Within scalar-relativistic PBE0, an isolated pair of neutral Ar and Cs atoms (lowest electronic state found, relative to the separate atoms) (remark: not checked against measurements) is found to have a V(r = 2 Å) of 7.898 eV, a V(r = 2.2 Å) of 4.213 eV, a V(r = 2.4 Å) of 2.209 eV, a V(r = 2.6 Å) of 1.144 eV, a V(r = 2.8 Å) of 0.591 eV and a V(r = 3 Å) of 0.309 eV. Within LAK ΔSCF on r2SCAN geometries, an O atom (of a hydroxyl; neighbours Zn at 2.05 Å (which has 5 O), In at 2.21 Å (5 O), In at 2.37 Å (6 O); H at 0.981 Å; 0.98 Å from the defect) at interstitial H (charge +1; as a hydroxyl; nearest metals In at 2.6 Å, In at 2.6 Å, Zn at 2.8 Å, In at 2.8 Å and Zn at 3.0 Å) in amorphous InGaZnO4 of low density (4.75 g/cm³) (remark: a learned potential made the glass; without the cell's charged background, about 0.2 eV higher per unit of positive charge) is found to have an O 1s core-level binding energy shift relative to the O average in the defect-free film of 1.36 eV. WCl5 adsorbed on clean Cu(111) (slab cell with a surface area of 0.88 nm²) was studied in transition-state theory on rev-vdW-DF2//r2SCAN+rVV10 (remark: this method missed its lab check on desorption), where its Arrhenius E<sub>a</sub> for molecular desorption at 250 °C equals 1.81 eV, its log10(k<sub>des</sub>/s⁻¹) for molecular desorption at 150 °C equals -4.0, its log10(k<sub>des</sub>/s⁻¹) for molecular desorption at 250 °C equals 0.1, its log10(k<sub>des</sub>/s⁻¹) for molecular desorption at 350 °C equals 2.9 and its log10(k<sub>des</sub>/s⁻¹) for molecular desorption at 450 °C equals 4.9. gaseous Mo(O)H⁻ (quintet, anion of: hydridooxomolybdenum) was studied in ωB97X-D3(BJ) (remark: a ground state's spin is unsure), where its energy of zero-point vibrations equals 0.187 eV. Within PBEsol on rescaled r2SCAN geometries, diffusion of interstitial C in Ni<sub>3</sub>Al [Pm-3m] (remark: not checked against measurements; run without spin, though r2SCAN would give the crystal moments) is found to have a migration energy for three-dimensional diffusion excluding zero-point energy of 2.99 eV and a ZPE-corrected 3D migration barrier (ZPE from r2SCAN) of 2.94 eV. Within RPBE, a regular Si-O bond near the interface of SiO2 on GaN(1-100) (1.3 Å into the amorphous SiO2 from interface 1, total charge 0, reaction: Si-O + H2 → Si-H + H-O) (remark: one path at one site in one model; not checked against measurements) is found to have an initial-state energy relative to the isolated neutral site and gas-phase H<sub>2</sub> of 0.53 eV, an E<sub>TS</sub> relative to neutral site + H<sub>2</sub>(g) of 3.21 eV and an E<sub>FS</sub> − E(site⁰) − E(H<sub>2</sub>, gas) of 1.94 eV. Mg [I4/mmm] was studied in r2SCAN + Boltzmann transport (remark: in this method it relaxed into a higher symmetry; the lattice has imaginary phonons at 295 K in one or more functionals), where its phonon-limited electron mean free path at 295 K along the a axis, calculated as ρλ divided by the phonon-limited resistivity equals 24.8 nm, its electron mean free path λ along c at 295 K, from the ρλ product and the phonon-limited resistivity equals 24.8 nm, its current-weighted electron mean free path along the a axis at 295 K equals 25.9 nm and its current-weighted electron mean free path along the c axis at 295 K equals 25.9 nm. N at a substitutional site adjacent to Ga at a substitutional site (N<sub>Si</sub>–Ga<sub>Si</sub>) in Si-I (q = 0, C3v) was studied in RPBE at r2SCAN's lattice, where its mean bond length d_N–Si from the defect N to its 3 nearest Si atoms (64-atom host supercell, 1×1×1 k-mesh) equals 1.913 Å. AlMe3 adsorbed on amorphous Si3N4 with 4.3 NH2 and 4.3 NH per nm² (molecular adsorption, coverage 0.86 nm⁻²) was studied in ωB97M-V//r2SCAN+rVV10 (remark: not checked against measurements; one small patch, and a learned potential made the glass; counts from the monomer, though the vapour can be largely dimers; the surface is metastable, as it has a lower form), where its binding energy to the surface (negative if bound) equals -1.66 eV. Within r²SCAN, O-deficient orthorhombic Pca2_1 Hf<sub>0.5</sub>Zr<sub>0.5</sub>O<sub>2</sub> with uncompensated vacancies on 1.56% of the O sites (lattice-matched to the polar phase's (001) plane under -2% biaxial strain, own minimum-energy orientation, cation disorder from a single Hf<sub>16</sub>Zr<sub>16</sub>O<sub>63</sub> SQS) (remark: not checked against measurements) is found to have a film energy relative to the polar orthorhombic phase (Pca2_1) film of -21.4 meV per formula unit. Within PBEsol on r2SCAN+rVV10 geometries, a free-standing (111) slab of monoclinic (P21/c) HfO<sub>2</sub> with 8 cation layers (adsorbate density 4 H<sub>2</sub>O/49 Å² on each face) (remark: the same calculation in r2SCAN+rVV10 missed its lab check) is found to have a γ<sub>surf</sub> (mean of both faces, relative to the crystal and free H2O at 0 K) of -0.24 J m-2 and a binding energy per adsorbed H<sub>2</sub>O relative to the pristine film (negative for favorable binding) of -1.244 eV. Within rev-vdW-DF2 + harmonic transition-state theory, outward migration of atomic oxygen at the silicon-terminated (10-12) surface of TaSi<sub>2</sub> (1.0 O atoms/nm², from the lowest-energy site at a depth of 2.15–4.3 Å to the lowest-energy site within 2.15 Å below the surface) (remark: not checked against measurements) is found to have a log10 of the rate coefficient in 1/s at 200 °C of 12.1, a log10 of the rate coefficient in 1/s at 300 °C of 12.2 and a log10 of the rate coefficient in 1/s at 400 °C of 12.3. gaseous ZrCl4(NCMe) (name: (acetonitrile)tetrachlorozirconium) was studied in binary-encounter-Bethe (BEB) theory on Hartree-Fock orbitals with an ωB97M-V threshold (remark: not checked against measurements; Hartree-Fock's electronic state may differ from DFT's), where its total electron-impact ionization cross section at 12 eV equals 0.315 Å², its total electron-impact ionization cross section at 15 eV equals 2.63 Å², its total electron-impact ionization cross section at 20 eV equals 7.84 Å², its total electron-impact ionization cross section at 30 eV equals 14.9 Å², its total electron-impact ionization cross section at 50 eV equals 20.6 Å² and its total electron-impact ionization cross section at 70 eV equals 21.8 Å². The reaction [C2H3O2]* + HfCl4 → Cl* + [C2H3O2]HfCl3 at a full inhibitor layer of acetic acid (bound by AcOH + OH* → C2H3O2* + H2O; 0.7 per nm²) on SiOCH model surface of methylated a-SiO<sub>2</sub> (2.8 Si-CH<sub>3</sub>/nm², 1.4 OH/nm²) (supercell area 1.45 nm², p<sub>gas</sub> = 10 Pa) was studied in transition-state theory on HSE06-D3(BJ)//r2SCAN+rVV10 (remark: not checked against measurements; one patch of a glass that a learned potential made; the slab may have a lower form; with estimated vibrations), where its log10 of the net rate per site in s⁻¹ at 150 °C, ignoring competing reactions equals -5.0, its log10 of the net rate per site in s⁻¹ at 250 °C, ignoring competing reactions equals -3.8 and its log10 of the net rate per site in s⁻¹ at 350 °C, ignoring competing reactions equals -3.4. β-MoB [Cmcm] (averaged over orientations, single crystal with fully diffuse surfaces) was studied in r2SCAN with spin–orbit coupling + a Boltzmann size-effect model (remark: not checked against measurements; its bulk resistivity comes from a calculation that missed its lab check), where its 295 K resistivity of a square nanowire, 5 nm × 5 nm cross-section equals 28.7 μΩ·cm, its 295 K resistivity of a square nanowire, 10 nm × 10 nm cross-section equals 20.8 μΩ·cm, its 295 K resistivity of a square nanowire, 20 nm × 20 nm cross-section equals 16.8 μΩ·cm and its 295 K resistivity of a square nanowire, 50 nm × 50 nm cross-section equals 14.6 μΩ·cm. Within r2SCAN+rVV10//rev-vdW-DF2, O<sub>2</sub>* → 2 O* on EtCp-precovered Ir(111) (1.9 EtCp/nm²) (lateral cell area: 1.61 nm²) (remark: not checked against measurements) is found to have a Δ<sub>r</sub>E for separately adsorbed species of -2.55 eV. an isolated pair of neutral Na and Te atoms (lowest electronic state found, relative to the separate atoms) was studied in scalar-relativistic PBE0 (remark: not checked against measurements; the basis may hold a barely bound electron too tightly), where its V(r = 0.2 Å) equals 10202.2 eV and its V(r = 0.4 Å) equals 2072.6 eV. Within r2SCAN+rVV10, the reaction SnCl4(g) + H* → SnCl3* + HCl(g) (exchange with a surface group; the two bonds swap partners) at a surface Ge atom next to Si on H-covered Si(001)-2×1 (2.36 nm² cell) is found to have a d(Sn–Ge) at the TS (bond formed) of 2.90 Å, a d(Cl–H) at the TS (bond formed) of 1.83 Å, a TS bond length of the Sn–Cl bond that is cleaved of 2.61 Å, a TS bond length of the Ge–H bond that is cleaved of 1.75 Å and a lower bound on the magnitude of the imaginary frequency at the transition state of 748 cm⁻¹. Sb on Be's site in wurtzite BeO [P63mc] (charge +1, no free-carrier scattering, 1e20 defects/cm³) was studied in r2SCAN + T-matrix and Boltzmann transport (remark: this method missed its lab check on dopants that give free carriers; the defect's scattering is probably a little low), where its average phonon-defect scattering rate at 3 THz due to force-constant changes only equals 940 ns⁻¹, its average phonon-defect scattering rate at 4 THz due to force-constant changes only equals 190 ns⁻¹, its average phonon-defect scattering rate at 6 THz due to force-constant changes only equals 190 ns⁻¹, its average phonon-defect scattering rate at 8 THz due to force-constant changes only equals 110 ns⁻¹, its average phonon-defect scattering rate at 12 THz due to force-constant changes only equals 130 ns⁻¹ and its average phonon-defect scattering rate at 16 THz due to force-constant changes only equals 160 ns⁻¹. the reaction AlH2(N(CH3)2)* → AlH(N(CH3)2)* + H* on Al-terminated θ-CuAl2(001) was studied in harmonic transition-state theory on RPBE//rev-vdW-DF2, where its log10 k<sub>fwd</sub> (s⁻¹) at 200 °C equals 5.1, its log10 k<sub>fwd</sub> (s⁻¹) at 300 °C equals 6.5, its log10 k<sub>fwd</sub> (s⁻¹) at 400 °C equals 7.4, its log10 of the backward rate constant in site⁻¹ s⁻¹ at 300 °C and unit coverages equals 7.4 and its log10 of the reactive sticking probability at 300 °C equals -0.2. Within a collision-limit estimate on r2SCAN-D4//PBE0-D3(BJ), the gas-phase reaction TaF4(NEtMe) → TaF4 + NEtMe (remark: not checked against measurements) is found to have a log10 of an upper bound on the high-pressure rate constant in s⁻¹ at 200 °C of -18.1, a log10 of an upper bound on the high-pressure rate constant in s⁻¹ at 300 °C of -11.5 and a log10 of an upper bound on the high-pressure rate constant in s⁻¹ at 400 °C of -6.9. gaseous SnH(OH)3 (name: hydridotrihydroxotin) was studied in ωB97M-V//ωB97X-D3(BJ), where its Sn(5p) character of the attached electron's orbital at the anion's equilibrium geometry equals 33 %, its Sn(5s) character of the attached electron's orbital at the anion's equilibrium geometry equals 22 %, its O(2p) character of the attached electron's orbital at the anion's equilibrium geometry equals 20 %, its H(1s) character of the attached electron's orbital at the anion's equilibrium geometry equals 18 %, its proportion of the added electron's orbital lying outside the occupied shells of the free atoms at the optimized anion geometry equals 6 % and its RMS orbital radius of the additional electron in the relaxed negative ion equals 2.1 Å. Within ωB97M-V/C-PCM//B3LYP-D4, the aqueous cleavage of the W-O bond of WO2(OH)-OWO2OH (a cluster model of WO3) by NH3 (3 further explicit waters, etchant at 1 mol/L, a path on which the metal first binds the new group) (remark: this method missed its lab check; the change with temperature is unreliable; the metal has fewer neighbors than in many solids, so may react far more easily than its film; the metal may hold too few waters; ωB97M-V's barriers on metals are below measured ones; forms with a further bridge, which can be much lower, were left out) is found to have a log10 of the Eyring rate constant per bond (s⁻¹) at 80 °C and 1 M etchant of 2.8. Within r2SCAN + Boltzmann transport with a constant mean free path, Li<sub>2</sub>AgAl [F-43m] (r2SCAN-relaxed structure) (remark: not checked against measurements) is found to have a three-axis-averaged transverse orbital Δρ/ρ(0) at Bℓ = 100 T nm (ℓ the mean free path) of 0.47 %, a three-axis-averaged transverse orbital Δρ/ρ(0) at Bℓ = 1000 T nm (ℓ the mean free path) of 17 %, a three-axis-averaged longitudinal orbital magnetoresistance at Bλ = 100 T·nm of 0.25 % and a three-axis-averaged longitudinal orbital magnetoresistance at Bλ = 1000 T·nm of 8.6 %. Within RPBE//rev-vdW-DF2, the reaction BH2OC(CH3)(CHC(CH3)(O))* → BHOC(CH3)(CHC(CH3)(O))* + H* on Ru(10-15) (remark: not checked against measurements) is found to have a Δ<sub>r</sub>E for separately adsorbed species of -0.40 eV. solid Mo(C5H4tBu)2(S2) (molecular crystal, space group P21/c, Z = 4 in the primitive cell) was studied in r2SCAN+rVV10//rev-vdW-DF2 (remark: the same calculation in rev-vdW-DF2 missed its lab check on differences between like compounds), where its E<sub>sub</sub> (no ZPE or thermal corrections) equals 148.6 kJ mol⁻¹ and its sublimation enthalpy at 298 K, estimated as the static lattice energy magnitude minus 2RT equals 143.7 kJ mol⁻¹. F at an interstitial site adjacent to a substitutional P impurity at the C site (F<sub>i</sub>–P<sub>C</sub>) in 4H-SiC (4H, q = 0, C site (4 × Si at 1.88–1.90 Å)) was studied in r²SCAN (remark: such values missed their lab check), where its carbon 1s initial-state chemical shift in binding energy, referenced to the perfect lattice and averaged over the 2 atoms in the lower-valued of 2 distinct sets lying 2.6 Å from the centre of the defect equals -0.32 eV, its mean C 1s BE shift vs. defect-free bulk in the initial-state approximation (2 atoms 2.6 Å from the defect centre, higher-valued of 2 groups at this distance) equals -0.14 eV, its defect-induced change in the 1s binding energy of one carbon atom 3.4 Å from the center of the defect (initial-state model, relative to the perfect crystal) equals -0.48 eV, its initial-state C 1s core-level binding-energy shift relative to the perfect crystal, averaged over 2 atoms 3.9 Å from the defect center equals 0.16 eV and its defect-induced change in the 1s binding energy of one carbon atom 4.5 Å from the center of the defect (initial-state model, relative to the perfect crystal) equals -0.20 eV. CH<sub>2</sub>NCH<sub>2</sub>* on the Ni-terminated δ-Ni<sub>2</sub>Si(100) surface (axes b < a < c) was studied in rev-vdW-DF2, where its minimum bond length from adsorbed-species carbon to surface nickel equals 2.07 Å, its minimum bond length from adsorbed-species nitrogen to surface nickel equals 1.92 Å, its internal C-H bond length of the adsorbate equals 1.10 Å and its d<sub>max</sub>(C-N) within the adsorbate equals 1.39 Å. Acetylacetone (enol) adsorbed on amorphous Ta2O5 with 4.7 OH per nm² (1.27 nm² cell, gas at 10 Pa) was studied in transition-state theory on ωB97M-V//r2SCAN+rVV10 (remark: not checked against measurements; one patch of a glass that a learned potential made; the slab has a lower form), where its log₁₀ of the equilibrium fractional surface coverage of the undissociated molecule at 250 °C, reactions excluded equals -1.7. monoclinic P21/c ZrO<sub>2</sub> doped with 12.5% Ce on the cation sites (lattice-matched to the polar phase's (001) plane under -2% biaxial strain, own minimum-energy orientation, cation disorder from a single Zr<sub>28</sub>Ce<sub>4</sub>O<sub>64</sub> SQS) was studied in r2SCAN+rVV10 (remark: not checked against measurements; the monoclinic phase is strongly distorted), where its smallest of the three pseudocubic lattice parameters equals 5.010 Å, its pseudocubic lattice parameter b<sub>pc</sub>, with a<sub>pc</sub> ≤ b<sub>pc</sub> ≤ c<sub>pc</sub> equals 5.200 Å and its length of the longest pseudocubic cell edge equals 5.455 Å. Within ωB97X-D3(BJ), gaseous ZrOI⁺ (singlet, cation of: iodooxozirconium) is found to have a d(Zr–O) of 1.683 Å, a d(Zr–I) of 2.604 Å and a θ_I-Zr-O of 108 degrees. Within LAK on r2SCAN geometries, an O atom (bonded to 2 In and 1 Ga; 3.06 Å from the defect) at an O vacancy holding two H (charge +2; as one H on metal and a hydroxyl; the missing O was bonded to 2 In and 1 Ga; nearest metals Ga at 1.8 Å, In at 2.2 Å, In at 2.4 Å, Ga at 3.4 Å and Zn at 3.5 Å) in amorphous In-Ga-Zn-O (In:Ga:Zn = 3:1:2) (remark: such values missed their lab check; a learned potential made the glass) is found to have an electric quadrupole coupling constant C_Q of the O-17 nucleus of 4.71 MHz.